Q: What does HSE06 give for Si on Se's site in free-standing monolayer InSe (remark: a charge is only barely stable)?
A: The q at E_F = E_VBM + E_g/2 is 0.00 e, the upper limit of the stable charge-state range is 2 e and the lowest thermodynamically stable charge state is -1 e.

Task: estimate the dielectric-dependent range-separated hybrid r2SCAN result for interstitial C inside the layer in free-standing monolayer 2H-MoSe2.
Answer: q at E_F = E_VBM + E_g/2 0.00 e, upper limit of the stable charge-state range 1 e and lowest thermodynamically stable charge state 0.00 e

Task: estimate the r2SCAN+rVV10 result for the Sb adatom defect in free-standing monolayer phosphorene.
Answer: q at E_F = E_VBM + E_g/2 0.00 e

Task: estimate the r2SCAN+rVV10 result for chlorine ad-atom on a free-standing GaS sheet one layer thick.
Answer: q at E_F = E_VBM + E_g/2 0.00 e

Task: estimate the r2SCAN+rVV10 result for Cl adatom defect on a suspended 1T-HfS₂ monolayer.
Answer: q at E_F = E_VBM + E_g/2 -1 e

Task: estimate the HSE06 result for an adatom of Se on free-standing monolayer h-BN.
Answer: q at E_F = E_VBM + E_g/2 0.00 e, upper limit of the stable charge-state range 0.00 e and lowest thermodynamically stable charge state -1 e

Q: What does dielectric-dependent range-separated hybrid r2SCAN give for S_Se in free-standing monolayer GaSe?
A: The q at E_F = E_VBM + E_g/2 is 0.00 e and the sole stable charge state is 0.00 e.

Task: estimate the HSE06 result for Cl on Se's site in free-standing monolayer WSSe (Janus 2H) (remark: a further charge may be stable; a charge is only barely stable).
Answer: q at E_F = E_VBM + E_g/2 1 e, upper limit of the stable charge-state range 1 e and lowest thermodynamically stable charge state -1 e

Q: What does HSE06 give for an adatom of Au on the Se face on free-standing monolayer MoSSe (Janus 2H)?
A: The q at E_F = E_VBM + E_g/2 is 0.00 e, the upper limit of the stable charge-state range is 1 e and the lowest thermodynamically stable charge state is -1 e.

Task: estimate the dielectric-dependent range-separated hybrid r2SCAN result for N₂_S defect in free-standing single-layer 2H-WS₂.
Answer: q at E_F = E_VBM + E_g/2 0.00 e, upper limit of the stable charge-state range 1 e and lowest thermodynamically stable charge state -1 e

Q: What does r2SCAN+rVV10 give for Ta on W's site beside O on Se's site in free-standing monolayer 2H-WSe2?
A: The q at E_F = E_VBM + E_g/2 is -1 e.

Q: What does r2SCAN+rVV10 give for Nb on S's site in free-standing monolayer 2H-MoS2?
A: The q at E_F = E_VBM + E_g/2 is 0.00 e.

Task: estimate the dielectric-dependent range-separated hybrid r2SCAN result for N substituting for S in free-standing monolayer 1T-ZrS₂ (remark: a charge is only barely stable).
Answer: q at E_F = E_VBM + E_g/2 -1 e, upper limit of the stable charge-state range 2 e and lowest thermodynamically stable charge state -1 e

Q: What does rev-vdW-DF2 give for an adatom of K on free-standing monolayer 2H-MoTe2?
A: The q at E_F = E_VBM + E_g/2 is 1 e.

Task: estimate the HSE06 result for Re substituting for Hf in free-standing monolayer 1T-HfSe₂.
Answer: q at E_F = E_VBM + E_g/2 0.00 e, upper limit of the stable charge-state range 0.00 e and lowest thermodynamically stable charge state -1 e

Task: estimate the rev-vdW-DF2 result for a lone O adatom on free-standing phosphorene-like (puckered) monolayer SnS.
Answer: q at E_F = E_VBM + E_g/2 0.00 e

Q: What does rev-vdW-DF2 give for Au adatom defect on a suspended 1T-PtSe₂ monolayer?
A: The q at E_F = E_VBM + E_g/2 is 0.00 e.

Q: What does rev-vdW-DF2 give for a vacancy of N in free-standing monolayer ZrNCl (β) (remark: a further charge may be stable)?
A: The q at E_F = E_VBM + E_g/2 is 1 e.

Q: What does r2SCAN+rVV10 give for free-standing 2H-WTe₂ monolayer with Nb at the W site?
A: The q at E_F = E_VBM + E_g/2 is -1 e.

Q: What does HSE06 give for Au adatom defect on a suspended 1T-ZrSe₂ monolayer (remark: a charge is only barely stable)?
A: The q at E_F = E_VBM + E_g/2 is 1 e, the upper limit of the stable charge-state range is 1 e and the lowest thermodynamically stable charge state is -1 e.

Task: estimate the rev-vdW-DF2 result for Sb-for-Sn substitution in suspended single-layer SnSe with puckered (phosphorene-like) structure.
Answer: q at E_F = E_VBM + E_g/2 1 e

Q: What does dielectric-dependent range-separated hybrid r2SCAN give for N_Mo in free-standing monolayer MoSi₂N₄?
A: The q at E_F = E_VBM + E_g/2 is 0.00 e, the upper limit of the stable charge-state range is 1 e and the lowest thermodynamically stable charge state is -2 e.

Task: estimate the rev-vdW-DF2 result for Pb substituting for Sn in free-standing monolayer 1T-SnS₂.
Answer: q at E_F = E_VBM + E_g/2 0.00 e